First-principles data

1. Rb3YU2S6 [C2/m]: r²SCAN+rVV10 formation energy -1.89 eV/atom